At the DFT (PBEsol) level, Na₂LiRhH₆ in #164 shows a static permittivity of 7.
At the DFT (PBEsol) level, ordered GaP₀.₈As₀.₂ in #119 shows a static permittivity of 13.
At the DFT (PBEsol) level, CsLiSnBr₅Cl in #1 shows a static permittivity of 7.
At the DFT (PBEsol) level, Y₂SiMoO₈ in #82 (+1.2% biaxial strain parallel to (001)) shows a static permittivity of 17.